{"compound": "rock-salt lead telluride", "space_group": "Fm-3m", "system": "electron carriers", "method": "r2SCAN with spin–orbit coupling", "remark": "The undoped crystal's own electrons and holes change the coefficient by 10 μV/K or more up to 10¹⁸ per cm³ at 300 K, up to 10¹⁹ at 600 K and up to 10¹⁹ at 900 K, and the second set's often at heavier doping and lower temperature too. Those values hang on the gap, and on giving electrons and holes the same relaxation time. r2SCAN usually makes a gap too narrow. HSE06 gives these bands a gap of 0.20 eV", "Seebeck coefficient S at room temperature and doping concentration 1e+18 cm⁻³ [μV K⁻¹]": -211, "Seebeck coefficient S at room temperature and doping concentration 1e+19 cm⁻³ [μV K⁻¹]": -95, "Seebeck coefficient S at room temperature and doping concentration 1e+20 cm⁻³ [μV K⁻¹]": -43}
{"compound": "zinc cobalt tungsten oxide Zn2CoWO6", "space_group": "R3", "method": "r2SCAN+U", "r.m.s. amplitude of thermal vibration of O along the c-axis at T = 298 K [Å]": 0.091, "rms vibrational amplitude of oxygen in a direction perpendicular to c at 298 K [Å]": 0.079}
{"compound": "lanthanum chromium iridium oxide LaCrIrO6", "space_group": "P-31c", "method": "r2SCAN+U", "one-dimensional rms displacement of La atoms at 0 K [Å]": 0.037, "one-dimensional rms displacement of Cr atoms at 0 K [Å]": 0.038, "one-dimensional rms displacement of Ir atoms at 0 K [Å]": 0.027, "one-dimensional rms displacement of O atoms at 0 K [Å]": 0.057}
{"compound": "Sr2CuO2Br2", "space_group": "I4/mmm", "method": "r2SCAN+rVV10", "one-dimensional rms displacement of Sr atoms at 0 K [Å]": 0.040, "one-dimensional rms displacement of Cu atoms at 0 K [Å]": 0.040, "one-dimensional rms displacement of O atoms at 0 K [Å]": 0.059, "one-dimensional rms displacement of Br atoms at 0 K [Å]": 0.046}
{"compound": "Mg(ClO3)2·2H2O", "space_group": "P21/c", "system": "hole carriers", "method": "r2SCAN with spin–orbit coupling", "highest power factor normalised by the relaxation time at room temperature [×10¹⁰ W/(m K² s)]": 12, "highest power factor normalised by the relaxation time at 600 K [×10¹⁰ W/(m K² s)]": 21, "highest power factor normalised by the relaxation time at 900 K [×10¹⁰ W/(m K² s)]": 21}
{"compound": "MgBe2Se3", "space_group": "Cc", "method": "r2SCAN", "percentage lattice strain Δa/a at 1% volume dilatation": 0.34, "percent change in lattice parameter b per 1% change in volume": 0.30, "Δc/c (%) per 1% ΔV/V": 0.37}
{"compound": "niobium nickel boride NbNiB2", "space_group": "Pnma", "method": "r2SCAN", "directionally averaged linear thermal expansion coefficient αL at 1000 K [ppm/K]": 8.7, "directionally averaged linear thermal expansion coefficient αL at 1300 K [ppm/K]": 8.8}
{"compound": "chromium vanadium sulfide Cr2VS4", "space_group": "C2/m", "method": "r2SCAN", "enthalpy of formation [eV/atom]": -1.16}
{"compound": "Ba2(NO3)(OH)3", "space_group": "P-62m", "method": "r2SCAN", "enthalpy of formation [eV/atom]": -1.67}
{"compound": "nickel rhodium fluoride NiRh2F12", "space_group": "P-1", "method": "r2SCAN+U+rVV10", "E_hull [meV/atom]": 0.0, "density [g/cm3]": 4.51}
{"compound": "rubidium mercury telluride Rb2Hg3Te4", "space_group": "Pbcn", "method": "r2SCAN+rVV10", "mean atomic volume [Å^3/atom]": 35.6}
{"compound": "strontium tin telluride SrSnTe2", "space_group": "R-3m", "system": "for T = 300 K", "method": "r2SCAN+rVV10", "median free path ℓ of the phonons that carry heat [nm]": 8.7, "median group velocity of heat-carrying phonons [km s⁻¹]": 1.7, "median lifetime of the phonons responsible for heat conduction [ps]": 4.8}
{"compound": "chromium hafnium selenide CrHf3Se8", "space_group": "R-3m", "system": "for T = 300 K", "method": "r2SCAN+rVV10", "frequency at 50% cumulative lattice thermal conductivity for 100 nm grains [1/cm]": 38, "frequency at 90% cumulative lattice thermal conductivity for 100 nm grains [1/cm]": 79}
{"compound": "Mn2(SO4)(OH)2", "space_group": "C2/c", "method": "r2SCAN+U", "remark": "without LO-TO splitting", "highest optical phonon frequency at Γ [1/cm]": 3652}
{"compound": "barium strontium bismuth oxide Ba2Sr2Bi2O", "space_group": "I4/mmm", "method": "r2SCAN+rVV10", "average phonon frequency of the Ba atoms [1/cm]": 75, "average phonon frequency of the Sr atoms [1/cm]": 118, "average phonon frequency of the Bi atoms [1/cm]": 68, "average phonon frequency of the O atoms [1/cm]": 251}
{"compound": "scandium indium nitride Sc3InN2", "space_group": "P63/mmc", "method": "r2SCAN", "enthalpy of formation [eV/atom]": -1.64}
{"compound": "lutetium cadmium selenide Lu2CdSe4", "space_group": "Fd-3m", "method": "r2SCAN and r2SCAN+rVV10", "highest LO frequency of the IR-active modes [1/cm]": 223}
{"compound": "scandium oxysulfide", "space_group": "P-3m1", "system": "for T = 600 K", "method": "r2SCAN", "lattice thermal conductivity κL of an individual 100 nm crystallite along the a axis [W/m·K]": 6.3, "lattice thermal conductivity κL of an individual 100 nm crystallite along the b axis [W/m·K]": 6.3, "c-axis lattice thermal conductivity of a single 100 nm grain [W/m·K]": 4.2}
{"compound": "magnesium cadmium zinc oxide Mg14CdZnO16", "space_group": "P4/mmm", "system": "for T = 300 K", "method": "r2SCAN", "median free path ℓ of the phonons that carry heat [nm]": 160, "median group velocity of heat-carrying phonons [km s⁻¹]": 5.3, "median lifetime of the phonons responsible for heat conduction [ps]": 37}
{"compound": "defect chalcopyrite zinc aluminum selenide", "method": "r2SCAN", "C16 [GPa]": 0.8}
{"compound": "SnGeS2", "space_group": "Pmc21", "system": "at 300 K", "method": "r2SCAN+rVV10", "median group velocity vg of the heat carriers in the direction of maximum thermal conductivity [km s⁻¹]": 1.5, "median lifetime of the phonons responsible for heat conduction along the easiest heat-flow direction [ps]": 6.8}
{"compound": "dichromium pentoxide", "space_group": "Pmmn", "system": "for T = 300 K", "method": "r2SCAN+U+rVV10", "phonon thermal conductivity along the a axis [W/m·K]": 8.4, "b-axis lattice thermal conductivity [W/m·K]": 7.2, "lattice thermal conductivity along the c axis [W/m·K]": 2.1}
{"compound": "zirconium titanium sulfide Zr3TiS8", "space_group": "R-3m", "method": "HSE06 with spin–orbit coupling", "undoped electrical conductivity over relaxation time along the a axis at 900 K [×10¹⁸ per Ω m s]": 0.0049, "relaxation-time-normalized electrical conductivity of the undoped crystal parallel to the c axis at 900 K [×10¹⁸ per Ω m s]": 0.0042}
{"compound": "brookite titanium dioxide", "space_group": "Pbca", "method": "r2SCAN", "highest LO frequency of the IR-active modes [1/cm]": 872}